Relaxed structures from a DFT study of the aqueous cleavage of the Sc-O bond of ScCl2(H2O)-OSc(OH)2(H2O) (a cluster model of Sc2O3) by HF2⁻; 3 further explicit waters

They can include metastable forms and fragments. Learned potentials proposed many of the starting structures.

An intermediate (2 Cl, 2 F, 13 H, 8 O and 2 Sc atoms, charge -1, singlet), relaxed in B3LYP-D4 in a continuum of water:
27
pbc="F F F"
O -2.095 1.364 -0.329
Sc -0.125 2.003 0.329
O -0.22 1.054 2.074
O -0.553 3.905 0.379
O 0.544 0.706 -1.133
Sc 1.634 -1.073 -0.831
O 0.596 -1.285 1.107
Cl 2.739 -0.764 -3.039
Cl 2.492 -3.393 -0.523
F -2.379 -1.047 -0.952
F 3.001 -0.093 0.197
O -1.84 -2.489 1.16
O -0.16 -1.991 -1.737
O 2.067 2.339 0.573
H -2.889 1.669 0.135
H 0.247 1.366 2.862
H -2.239 0.385 -0.574
H -0.716 4.518 -0.35
H -0.233 -1.83 1.122
H 0.338 -0.429 1.563
H 0.173 0.803 -2.022
H -2.149 -1.978 0.364
H -1.878 -3.42 0.896
H -1.057 -1.614 -1.462
H -0.237 -2.956 -1.688
H 2.383 2.773 1.38
H 2.554 1.477 0.501

An intermediate (2 Cl, 2 F, 13 H, 8 O and 2 Sc atoms, charge -1, singlet), relaxed in B3LYP-D4 in a continuum of water:
27
pbc="F F F"
O 0.917 -0.52 -2.687
Sc -0.885 -0.389 -1.434
O -2.113 -0.658 -2.922
O -0.573 1.522 -0.904
O 0.257 -1.574 -0.191
Sc 2.091 -1.108 0.799
O 1.567 1.076 0.617
Cl 4.19 -0.22 1.867
Cl 2.708 -3.508 1.018
F 1.031 -1.061 2.485
F 2.851 -0.909 -1.059
O -1.48 -0.119 2.449
O -1.509 2.455 1.462
O -2.422 -0.76 0.08
H 1.098 0.148 -3.366
H -2.486 -1.464 -3.304
H -1.415 0.843 2.234
H -0.45 2.215 -1.569
H 0.804 1.328 0.018
H 2.309 1.648 0.371
H -0.26 -2.193 0.345
H -0.55 -0.448 2.481
H 1.751 -0.634 -2.144
H -0.838 3.068 1.795
H -1.181 2.177 0.565
H -3.295 -0.353 -0.027
H -2.115 -0.564 1.023

An intermediate (2 Cl, 2 F, 13 H, 8 O and 2 Sc atoms, charge -1, singlet), relaxed in B3LYP-D4 in a continuum of water:
27
pbc="F F F"
O -2.873 0.231 1.088
Sc -0.929 0.488 0.786
O -0.14 -0.679 2.233
O -1.511 1.879 -0.911
O -0.51 -0.905 -0.675
Sc 1.17 -2.202 -0.978
O 0.845 -2.799 1.148
Cl 1.502 -1.187 -3.289
Cl -0.588 -3.929 -1.633
F 2.593 -3.527 -1.176
F 2.39 -0.87 -0.135
O 0.759 1.806 -2.394
O -0.955 2.342 2.073
O 1.147 1.345 0.35
H -1.788 2.782 -0.693
H 0.246 -0.368 3.062
H -3.192 -0.303 1.828
H -0.783 1.963 -1.576
H 0.464 -1.995 1.655
H 0.212 -3.522 1.273
H -1.282 -1.234 -1.158
H 0.977 0.906 -2.726
H 1.06 2.423 -3.078
H -0.115 2.69 2.412
H -1.581 2.382 2.813
H 1.726 0.543 0.246
H 1.158 1.742 -0.546

An intermediate (2 Cl, 2 F, 13 H, 8 O and 2 Sc atoms, charge -1, singlet), relaxed in B3LYP-D4 in a continuum of water:
27
pbc="F F F"
O -2.132 -0.88 -0.523
Sc -1.246 0.119 1.165
O -1.487 2.096 1.114
O -2.617 -0.456 2.427
O 0.387 0.571 -0.55
Sc 1.467 -1.08 -1.758
O 1.212 -2.213 0.139
Cl 1.616 0.494 -3.659
Cl 2.498 -3.045 -2.811
F -0.403 -1.639 -2.211
F 3.104 -0.413 -0.881
O -0.997 2.645 -1.455
O 2.363 1.095 1.227
O 0.414 -0.624 2.065
H -2.824 -1.544 -0.382
H -2.179 2.526 1.636
H -1.512 -1.225 -1.234
H -3.539 -0.179 2.509
H 0.594 -2.96 0.113
H 0.944 -1.66 0.943
H -0.028 1.314 -1.076
H -0.468 3.448 -1.574
H -1.271 2.641 -0.496
H 2.868 0.53 0.603
H 1.788 0.459 1.72
H 0.354 -1.021 2.946
H 1.095 1.001 0.003

An intermediate (2 Cl, 2 F, 13 H, 8 O and 2 Sc atoms, charge -1, singlet), relaxed in B3LYP-D4 in a continuum of water:
27
pbc="F F F"
O -1.13 1.915 1.033
Sc 0.659 0.597 1.319
O 0.844 1.368 3.125
O -0.41 -1.089 1.683
O 0.064 0.045 -0.977
Sc -2.03 -0.636 -1.799
O -1.897 -2.023 -0.12
Cl -1.595 1.187 -3.45
Cl -0.801 -2.42 -3.079
F -3.768 -1.186 -2.411
F -2.767 0.63 -0.455
O 1.58 2.365 0.202
O 2.161 -1.487 -1.252
O 2.463 -0.29 1.064
H -1.567 2.216 1.844
H 1.604 1.172 3.69
H -1.831 1.469 0.479
H -0.671 -1.323 2.584
H -1.298 -1.675 0.66
H -1.552 -2.896 -0.361
H 0.266 0.835 -1.508
H 0.977 2.989 -0.232
H 2.275 2.174 -0.448
H 1.941 -2.423 -1.135
H 2.407 -1.139 -0.339
H 3.274 0.236 1.092
H 0.802 -0.611 -1.21

An intermediate (2 Cl, 2 F, 13 H, 8 O and 2 Sc atoms, charge -1, singlet), relaxed in B3LYP-D4 in a continuum of water:
27
pbc="F F F"
O 0.296 0.496 -1.655
Sc -1.205 0.858 0.043
O -2.212 -0.88 -0.993
O 0.191 2.221 0.627
O -0.34 -0.664 1.185
Sc 1.61 -1.244 1.668
O 2.178 0.618 0.549
Cl 4.06 -1.807 1.56
Cl 1.737 0.08 3.78
F 1.023 -2.857 2.56
F -0.2 -2.006 -2.078
O -2.112 2.104 -1.603
O 1.56 -2.323 -0.271
O -2.752 1.312 1.157
H 1.191 0.529 -1.27
H -2.894 -0.673 -1.65
H -1.536 2.382 -2.334
H 0.041 2.688 1.462
H 1.488 1.367 0.661
H 3.057 0.995 0.703
H -0.971 -1.366 1.404
H -2.634 2.885 -1.36
H 0.187 -0.448 -1.962
H 2.4 -2.508 -0.715
H 0.857 -2.22 -0.988
H -3.502 1.896 0.984
H -1.519 -1.436 -1.465

The products' complex (2 Cl, 2 F, 13 H, 8 O and 2 Sc atoms, charge -1, singlet), relaxed in B3LYP-D4 in a continuum of water:
27
pbc="F F F"
O -3.269 -0.342 1.429
Sc -1.551 0.66 1.301
O -2.665 2.55 0.596
O -1.444 1.527 3.107
O -1.459 0.52 -0.964
Sc 2.273 -0.681 -1.637
O 1.85 -1.421 0.373
Cl 2.727 -0.019 -3.991
Cl 4.673 -0.864 -0.943
F 0.358 -1.058 -1.95
F 1.987 1.165 -1.026
O 0.329 1.852 0.871
O 2.514 -2.864 -2.215
O -0.368 -0.997 1.494
H -4.131 0.085 1.526
H -3.263 2.952 1.246
H -3.17 2.506 -0.231
H -2.135 1.36 3.763
H 0.936 -1.247 0.845
H 2.545 -1.325 1.041
H -0.788 -0.101 -1.354
H 0.961 1.593 0.152
H 0.872 2.069 1.644
H 1.913 -3.223 -2.887
H 3.399 -3.181 -2.455
H -0.8 -1.844 1.674
H -2.297 0.326 -1.409

The reactants' complex (2 Cl, 2 F, 13 H, 8 O and 2 Sc atoms, charge -1, singlet), relaxed in B3LYP-D4 in a continuum of water:
27
pbc="F F F"
O -0.136 2.084 0.859
Sc -1.093 0.417 1.385
O 2.648 -0.403 -0.125
O -2.622 0.657 -0.155
O -0.239 -1.09 0.242
Sc 1.061 -1.002 -1.395
O -0.644 -1.288 -2.74
Cl 1.381 -3.438 -1.155
Cl 2.584 -0.748 -3.335
F 2.661 -0.469 2.309
F -1.911 0.873 -2.564
O 0.294 -0.152 2.948
O 0.49 1.119 -1.524
O -2.533 0.484 2.729
H 0.571 2.466 1.398
H 2.671 -0.433 0.918
H -3.391 1.221 0.018
H -2.384 0.761 -1.135
H -0.48 -1.56 -3.656
H -1.241 -0.468 -2.773
H 1.289 -0.277 2.721
H 0.239 0.252 3.826
H -0.332 -1.994 0.581
H -0.39 1.209 -1.977
H 0.366 1.576 -0.637
H -2.398 0.41 3.684
H 3.54 -0.208 -0.448
